Computed values

| Compound | Space group | Case | Theory | Remark | Result |
|---|---|---|---|---|---|
| unimolecular decomposition of GaHI(g) to GaH(g) and I(g) | - | - | PBE0-D3(BJ)//ωB97X-D3(BJ) | not checked against measurements | bond dissociation energy at 0 K 1.86 eV |
| aluminum nitride (AlN) | P63mc | substitutional Te solute on the N site at the (0001) deformation fault (I2), charge +1 | r2SCAN meta-GGA | - | Bader charge of Te (on the site nearest the fault plane) -1.60 e; distance from Te to its nearest atom (on the site nearest the fault plane) 2.395 Å; Bader charge of Te (far from the fault) -1.61 e; distance from Te to its nearest atom (far from the fault) 2.399 Å |
| NH2 adsorbed on the Al/Ir termination of IrAl(110) | - | - | rev-vdW-DF2 | - | net Bader charge on the adsorbate -0.59 e; work function change on adsorption (one adsorbate per 1.02 nm²) -0.45 eV; highest harmonic wavenumber of the adsorbate 3437 cm-1 |
| Ga-Zn-O in the amorphous phase (Ga:Zn at. ratio 1:1) | - | Zn atom (neighbours O at 1.93, 2.00 and 2.03 Å; H at 1.60 Å; nearest metal Ga at 2.90 Å; 1.6 Å from the defect) at interstitial H (charge -1; as H on metal; nearest metals Zn at 1.6 Å, Zn at 1.9 Å, Ga at 2.2 Å, Ga at 3.0 Å and Ga at 3.1 Å) | HSE06 on r2SCAN geometries | such values missed their lab check; a learned potential made the glass; usually not the lowest form at this charge | quadrupole coupling C_Q of ⁶⁷Zn -19.8 MHz; field-gradient asymmetry η 0.82 |
| YIrGe2 | Immm | r2SCAN structure, axes a < b < c | r2SCAN + SOC | - | ballistic conductance per area (across the (001) plane) 0.168 ×10¹⁵ S/m²; ballistic conductance per area (across the (100) plane) 0.418 ×10¹⁵ S/m²; ballistic conductance per area (across the (010) plane) 0.161 ×10¹⁵ S/m²; ballistic conductance per area (across the (110) plane) 0.392 ×10¹⁵ S/m²; ballistic conductance per area (across the (101) plane) 0.413 ×10¹⁵ S/m²; ballistic conductance per area (across the (011) plane) 0.165 ×10¹⁵ S/m² |
| amorphous indium gallium zinc oxide with an atomic ratio of In:Ga:Zn = 2:1:1 | - | H atom (neighbours Zn at 1.63 Å (which has 3 O), In at 2.09 Å (5 O); nearest O at 2.24 and 2.50 Å; H at 1.94 Å) with the most spin in its sphere at an O vacancy holding two H (charge +1; as two H on metals; the missing O was bonded to 1 In, 1 Ga and 1 Zn; nearest metals Zn at 1.7 Å, Ga at 2.0 Å, In at 2.3 Å, Ga at 2.8 Å and Zn at 3.6 Å) | LAK on r2SCAN geometries | a learned potential made the glass; the structure isn't a minimum in HSE06; this form is never the stable one in HSE06 | isotropic ¹H hyperfine coupling 645 MHz; principal ¹H hyperfine value (smallest in size) 639 MHz; principal ¹H hyperfine value (middle in size) 647 MHz; principal ¹H hyperfine value (largest in size) 648 MHz |
| Al(CH3)3 adsorbed on Al-terminated RuAl(100) precovered with 1.2 (EtCp) per nm² | - | 1.61 nm² cell | rev-vdW-DF2 | this method missed its lab check on clean surfaces; the search may have missed a lower arrangement of the layer; the clean surface's cell may differ in width | change in adsorption energy from the clean surface (positive if weaker) 0.04 eV |
| indium gallium zinc oxide (ZnInGaO4) | R3m | substitutional arsenic on the oxygen site (AsO), on the 3a site with 1 Ga + 3 Zn neighbours at a mean 1.98 Å | r2SCAN meta-GGA | this charge state isn't settled | Bader charge of the As atom (defect charge +5) 1.77 e; Bader charge of the As atom (defect charge 0) -0.65 e; Bader charge of the As atom (defect charge -1) -0.94 e |
| amorphous In-Ga-Zn oxide (In:Ga:Zn = 1:3:6) | - | O atom (bonded to 2 Ga and 2 Zn at 1.87 to 2.15 Å), defect-free, quenched sample 2 | r2SCAN meta-GGA | such values missed their lab check; a learned potential made the glass | quadrupole coupling C_Q of ¹⁷O -2.50 MHz; field-gradient asymmetry η 0.69 |
| H/O/TiN(111) with a full O layer on the next-layer N sites and an H:O ratio of 1:3, H sitting on O | - | reaction Mo(MeCp)(CO)2(NO) → Mo(MeCp)(CO)(NO)* + CO (Mo(MeCp)(CO)2(NO) = dicarbonyl(methylcyclopentadienyl)(nitrosyl)molybdenum), 0.93 nm² cell | r2SCAN+rVV10 | this method missed its lab check on barriers | activation barrier (from the adsorbed state) 1.76 eV; transition-state energy (relative to the separated reactants) 0.84 eV |
| the gas-phase ion-pair formation e⁻ + Co(SiH3)(CO)4 → Co(SiH3)(CO)3⁻ + CO⁺ + e⁻ | - | - | ωB97M-V//ωB97X-D3(BJ) | not checked against measurements; the double hybrid and the other functionals disagree | thermochemical threshold energy at 0 K 13.54 eV |
| transgranular (lattice) diffusion of Cd in fcc Cu | - | - | DFT (PBEsol) | the same calculation in r2SCAN missed its lab check | energy of the substitutional Cd above the most stable state of Cd there 0.00 eV; energy of the pair of substitutional Cd and a vacancy on Cu sites above the most stable state of Cd there 1.01 eV |
| regular Si-Si bond with added 2 F near the interface of SiO2 on Si(001) (model 2) | - | 1.9 Å into the Si from interface 1 | TASK | one site in one model; one charge is only metastable; the same calculation in HSE06 missed its lab check | transition level above valence band of Si (+2/0) -1.43 eV |
| the reaction ScBr2* → ScBr* + Br* on Al/Sc-terminated Al3Sc(111) | - | - | harmonic transition-state theory on rev-vdW-DF2 | this method missed its lab check on barriers | log10 of the forward rate constant in s⁻¹ (200 °C) 2.7; log10 of the forward rate constant in s⁻¹ (300 °C) 4.4; log10 of the forward rate constant in s⁻¹ (400 °C) 5.6; log10 of the backward rate constant in s⁻¹ (300 °C, per site at unit coverages) 11.6 |
| single V adatom on a free-standing pristine hexagonal SiO2 bilayer | - | - | r2SCAN+rVV10 | not checked against measurements | barrier to pass through the sheet from where it lands 0.43 eV |
| Pt(MeCp)Me3 adsorbed on amorphous Al2O3 with 7.2 F per nm² | - | coverage 0.90 per nm², intact | rev-vdW-DF2//r2SCAN+rVV10 | not checked against measurements; one small patch, and a learned potential made the glass; the surface is metastable, as it has a lower form | adsorption energy (negative if bound) -1.03 eV |
| a free-standing (011) film of 8 cation layers cut from polar orthorhombic (Pca21) Hf0.5Zr0.5O2 | - | polar axis c, Hf and Zr in alternate planes, with 1 × (NH2⁻ added on the positive face and H⁺ added on the negative face) per 37 Å² cell | r2SCAN+rVV10 | not checked against measurements | surface energy (mean of both faces, relative to the crystal and free NH3 at 0 K) 1.5 J/m²; energy relative to the bulk monoclinic (P21/c) phase and free NH3 at 0 K 486.2 meV per cation; energy of the crystal that it was cut from relative to the bulk monoclinic (P21/c) phase 38.7 meV per cation |
| Ga-Zn-O in the amorphous phase (Ga:Zn at. ratio 2:1) | - | O atom (bonded to 3 Ga at 1.86 to 1.90 Å), defect-free, quenched sample 1 | r2SCAN meta-GGA | such values missed their lab check; a learned potential made the glass | quadrupole coupling C_Q of ¹⁷O 4.94 MHz; field-gradient asymmetry η 0.80 |
| bare Mo(110) slab | - | reaction MoCl5 → MoCl4* + Cl* at a full inhibitor layer of 1-hexyne (bound by BuCCH → C6H9* + ½ H2; 5.9 per nm²), 1.54 nm² cell, gas at 10 Pa | transition-state theory on optB88-vdW//r2SCAN+rVV10 | not checked against measurements; a structure isn't fully relaxed; from a constrained structure, not a true saddle; the top may be a constrained point on the way into the layer; with estimated vibrations | log10 of the reaction probability per collision (400 °C) -26.1 |
| CH3CH(CH3)NCHCHNC(CH)CH3* dissociation to CH3C(CH)NCHCHNC(CH3)CH3* + H* on the NiAl(110) surface exposing both Al and Ni | - | - | rev-vdW-DF2 | this method missed its lab check | activation barrier from the adsorbed reactant 1.00 eV |
| hexafluoroacetylacetone (enol) adsorbed on amorphous SiO2 with 4.1 Si-CH3 per nm² | - | coverage 0.69 per nm², reacted: C6H5O2F6 (with CH3 from the surface, on Si) | r2SCAN+rVV10 | not checked against measurements; one small patch, and a learned potential made the glass; other products may be lower | reactive adsorption energy from the gas (negative if exothermic) -1.58 eV |
| gaseous RhI3 | - | name: rhodium triiodide | B2GP-PLYP-D3(BJ)//ωB97X-D3(BJ) | a ground state's spin is unsure | electronic energy of the triplet relative to the singlet 0.71 eV |
| gas-phase dissociative electron attachment e⁻ + n-C3F7I → C2F5 + CF2I⁻ | - | parent molecule: heptafluoro-1-iodopropane | r2SCAN-D4//ωB97X-D3(BJ) | not checked against measurements | thermochemical threshold energy at 0 K 1.02 eV |
| tetragonal (P42/nmc) Hf0.5Zr0.5O2 co-doped with 6.25 at.% Sc and 6.25 at.% Ta (cation basis) | - | stress-free, one quasi-random Hf14Zr14Sc2Ta2O64 cell | DFT-LDA | the same calculation in r2SCAN+rVV10 missed its lab check | mean static permittivity (at fixed strain) 51.9; lowest principal static permittivity (at fixed strain) 19.9; middle principal static permittivity (at fixed strain) 64.1; highest principal static permittivity (at fixed strain) 71.7 |
| Zr5ZnSn3 | P63/mcm | r2SCAN structure | r2SCAN + SOC | - | ballistic conductance per area (across the (0001) plane) 0.506 ×10¹⁵ S/m²; ballistic conductance per area (across the (10-10) plane) 0.216 ×10¹⁵ S/m²; ballistic conductance per area (across the (11-20) plane) 0.219 ×10¹⁵ S/m²; ballistic conductance per area (across the (10-11) plane) 0.435 ×10¹⁵ S/m² |
| gaseous AlMe3(OH2)⁻ | - | doublet, anion of: aquatrimethylaluminium | ωB97X-D3(BJ) | more diffuse functions might bind the anion more | zero-point energy 3.508 eV |
| amorphous HfO2 with 6.7 OH per nm² | - | reaction Hf(NEtMe)4 → HfC12H32N4(H)* (in which the surface's O-H bond parts, with what it took from the surface in brackets; Hf(NEtMe)4 = tetrakis(ethylmethylamido)hafnium) at a full inhibitor layer of butanethiol (bound by BuSH + OH* → C4H9S* + H2O; 3.3 per nm²), less one molecule per cell,, 1.19 nm² cell | r2SCAN+rVV10 | not checked against measurements; one patch of a glass that a learned potential made | reaction energy (from the separated reactants to the adsorbed products) -1.72 eV |
| *CHNH → *CNH + *H over Ru(0001) | - | - | harmonic transition-state theory on optB88-vdW//rev-vdW-DF2 | the same calculation in rev-vdW-DF2 missed its lab check on barriers | log10 of the forward rate constant in s⁻¹ (200 °C) 6.5; log10 of the forward rate constant in s⁻¹ (300 °C) 7.7; log10 of the forward rate constant in s⁻¹ (400 °C) 8.6; log10 of the backward rate constant in s⁻¹ (300 °C, per site at unit coverages) 6.8 |
| an adlayer of atomic F on Si-terminated C49-TiSi2(021) (axes a < c < b) | - | 1.36 nm² cell | rev-vdW-DF2 | the surface itself rearranges; at best metastable in rev-vdW-DF2; may be far too high, as forms that rebuild the surface were set aside | work function (22.1 per nm²) 6.82 eV; mean Bader charge per adsorbate (22.1 per nm²) -0.84 e |
| wurtzite-type GaN with gadolinium substituted on 8.33% of the cation sites | - | (0001) film at 0% biaxial strain, one quasi-random Ga44Gd4N48 cell, uniform polarization reversal through the layered hexagonal structure | r2SCAN meta-GGA | the same calculation in r2SCAN+rVV10 missed its lab check; real films switch at far lower fields | intrinsic coercive field from the path's steepest slope (forward) 41.0 MV/cm; intrinsic coercive field from the path's steepest slope (backward) 40.9 MV/cm |
| orthorhombic nickel monosilicide | Pnma | nickel vacancy defect (VNi) | RPBE | not checked against measurements | relaxation volume -4.7 Å³; slope of the formation energy with tensile biaxial strain in the (001) plane 65 meV/%; slope of the formation energy with tensile strain under uniaxial stress along [100] 0 meV/% |
| (Mg, Hf)-codoped w-AlN with Mg on 8.33% and Hf on 8.33% of cation sites | - | (0001) film at -2% biaxial strain, one quasi-random Al40Mg4Hf4N48 cell | r2SCAN meta-GGA | the same calculation in r2SCAN+rVV10 missed its lab check | optical permittivity perpendicular to c 4.45; optical permittivity along c 4.72 |